Q: What does HSE12s+SOC give for a (11-20) slab of RbNaHg2Br6 [R-3, #148] (3.6 Å thick) (remark: doubtful: the cells may differ in a second way, such as a distortion that only some of them made, so their differences needn't come from the stated change)?
A: The calculated smallest direct gap is 4.179 eV.

Q: What does TM give for a La-on-Np substitution in fluorite NpO2 (substituted fraction x = 1/8)?
A: The net spin moment of the cell is 20 μB and the largest spin moment on one atom is 2.942 μB.

Q: What does optB86b-vdW give for the (110) surface of WMoSi2 [P4mm] (8.9 Å film) (remark: doubtful: it includes the strain energy of another functional's geometry)?
A: The surface energy is 2.50 J/m².

Q: What does HISS give for a (001) slab of Sr2SiO4 [Fddd, #70] (6.4 Å thick)?
A: The calculated band gap is 5.55 eV.

Task: estimate the DFT-r2SCAN result for the (001) surface of Ti3Zn2N [P4132] (10.1 Å film).
Answer: work function 3.74 eV

Q: What does N12 give for the (101) surface of BaAl2Te4 [P4/nbm] (10.5 Å film) (remark: doubtful: it includes the strain energy of another functional's geometry)?
A: The surface energy is 0.38 J/m².

Task: estimate the HLE16 result for Sb substituting for Te in Ba2OTe [P4/nmm] (12.5% Sb).
Answer: net spin moment of the cell 1.001 μB and largest spin moment on one atom 0.343 μB

Task: estimate the DFT-HSE06 result for a P-on-N substitution (site 2 of 4) in ordered Sc0.625Al0.375N [P2/m, #10] (substituted fraction x = 1/16) (remark: doubtful: it includes the strain energy of another functional's geometry).
Answer: substitution energy 4.56 eV

Q: What does r2SCAN+rVV10 give for a neutral vacancy on the Cu sublattice (site 2 of 3) in NiCu3 [C2/m, #12] (calculated in a cell of 32 atoms) (remark: doubtful: the average over energy may be far from the value at the Fermi level itself, and can even change the other way)?
A: The density of states within about 0.4 eV of the Fermi level is 0.541 states/eV per atom.

Task: estimate the r2SCAN50 result for a neutral native O interstitial in calcite-type FeBO3 (calculated in a cell of 40 atoms).
Answer: calculated widest gap near the Fermi level 8.042 eV, calculated gap between filled and empty levels 8.042 eV, net spin moment of the cell 0.000 μB and largest spin moment on one atom 4.452 μB

Q: What does optPBE-vdW give for an O-on-N substitution in H4MnAs3NS6 [R3, #146] (substituted fraction x = 1/4)?
A: The net spin moment of the cell is 19 μB and the largest spin moment on one atom is 4.182 μB.

Task: estimate the DFT-HSE06 result for Cs4NiO4 [C2/m, #12].
Answer: formation energy -1.00 eV per atom

Task: estimate the r2SCAN+rVV10 result for a (100) slab of TaCo4Al3 [I4/mmm, #139] (10.2 Å thick).
Answer: work function 4.77 eV

Task: estimate the r2SCAN-L result for a Te-on-P substitution in Ta4CoP [I422, #97] (substituted fraction x = 1/4).
Answer: density of states within about 0.4 eV of the Fermi level 0.626 states/eV per atom

Task: estimate the DFT-PBEsol result for Au substituting for Ni in MgNiSi [P4/nmm] (1 in 8).
Answer: substitution energy 0.99 eV

Q: What does DFT-r2SCAN give for a Pb-on-In substitution (next to 1 P and 3 Sb) in InGaPSb [Cm, #8] (substituted fraction x = 1/9)?
A: The substitution energy is 1.38 eV.